Simulation summary

Cu2ZnSnS4 (No. 31), Zn-on-Sn antisite defect (Zn_Sn) by r2SCAN with HSE06 band edges => (0/−1) defect level above the top of the valence band 0.09 eV, (0/−1) defect level below the bottom of the conduction band 1.13 eV, (−1/−2) defect level above the top of the valence band 0.40 eV, (−1/−2) defect level below the bottom of the conduction band 0.82 eV
La4SiO8 (No. 62), Zr incorporated on the La sublattice (Zr_La), 4c lattice site at (0.01, 0.25, 0.01) in reduced coordinates by r2SCAN with HSE06 band edges => (−2/−3) defect level above the top of the valence band 5.45 eV, (−2/−3) defect level below the bottom of the conduction band 0.25 eV
Ti3O3N2 (No. 63), Al incorporated on the Ti sublattice (Al_Ti), 4c lattice site at (0, 0.2, 0.25) in reduced coordinates by r2SCAN with HSE06 band edges (remark: further charges may be stable) => (0/−1) defect level above the top of the valence band 0.09 eV, (0/−1) defect level below the bottom of the conduction band 2.65 eV
P2Te2O9 (No. 9), Te vacancy (V_Te), at (0.03, 0.47, 0.06), Wyckoff 4a by hybrid DFT (HSE06) (remark: further charges may be stable) => (0/−1) defect level above the top of the valence band 1.55 eV, (0/−1) defect level below the bottom of the conduction band 3.52 eV, (−1/−2) defect level above the top of the valence band 1.62 eV, (−1/−2) defect level below the bottom of the conduction band 3.45 eV, (−2/−4) defect level above the top of the valence band 2.60 eV, (−2/−4) defect level below the bottom of the conduction band 2.47 eV
β-Ca3Al2N4, C incorporated on the N sublattice (C_N), Wyckoff position 8f (0.12, 0.32, 0.02) by hybrid DFT (HSE06) => (+1/0) defect level above the top of the valence band 0.46 eV, (+1/0) defect level below the bottom of the conduction band 3.29 eV, (0/−1) defect level above the top of the valence band 1.40 eV, (0/−1) defect level below the bottom of the conduction band 2.35 eV
Cd2BeO3 (No. 36), H at an interstitial site (H_i) by r2SCAN with HSE06 band edges => (+1/0) defect level above the top of the valence band 2.12 eV, (+1/0) defect level below the bottom of the conduction band 0.03 eV
ordered BeTe0.6Se0.4 (No. 119), F incorporated on the Se sublattice (F_Se) by hybrid DFT (HSE06) => (+1/−1) defect level above the top of the valence band 1.98 eV, (+1/−1) defect level below the bottom of the conduction band 0.68 eV
K-phase YSiO2N (No. 15), S incorporated on the N sublattice (S_N), Wyckoff position 8f (0.1, 0.34, 0.12) by r2SCAN with HSE06 band edges (remark: further charges may be stable; By its imaginary polar vibration the perfect crystal would distort at 0 K, and these numbers are for the undistorted form) => (+1/−1) defect level above the top of the valence band 4.15 eV, (+1/−1) defect level below the bottom of the conduction band 1.62 eV, (−1/−3) defect level above the top of the valence band 4.92 eV, (−1/−3) defect level below the bottom of the conduction band 0.85 eV